Calculated properties

formula & symmetry & system & theory & remark & result \\
\hline
InSb$_5$Se$_4$Te$_5$ & - & Sb$_\text{Se}$ (q = 0) defect (site 1 of 4) in a sheet, supercell size: 30 atoms, reference: pure elements & DFT (PBEsol) & - & defect formation energy 1.03 eV \\
La2CuZnSi2 & P-6m2 & neutral Si vacancy (next to 3 Zn), 24-atom cell, from the pure elements & optB88-vdW & doubtful: it includes the strain energy of another functional's geometry & defect formation energy 2.29 eV \\
orthorhombic TiSi$_2$C$_3$ & Imm2 & - & DFT (PBEsol) & without LO-TO splitting & top optical phonon 786 cm-1 \\
Zr3Fe2Cu & - & (110) film, about 9 Å thick, with Au for the outermost Cu & WC & - & theoretical band gap 0.00 eV \\
chalcopyrite CuAlSe$_2$ & - & - & TASK & - & mean electron mass 0.19 m_e \\
monoclinic HfSbSe$_4$ & C2/m & V$_\text{Hf}$ (q = 0) defect, 36-atom supercell & rVV10 & - & density of states within about 0.4 eV of the Fermi level 0.647 states/eV per atom \\
monoclinic Ba$_2$In$_2$O$_5$ & C2/m & (001) slab, slab thickness = 17.8 Å & DFT (PBEsol) & - & ionization energy 4.90 eV \\
monoclinic Al$_2$S$_3$ & C2/m & V$_\text{Al}$ (q = 0) defect (6-fold site), 60-atom simulation cell, Al-rich chemical potentials & MACE-MPA-0+D3(BJ) (machine-learned potential) & - & defect formation energy 4.74 eV \\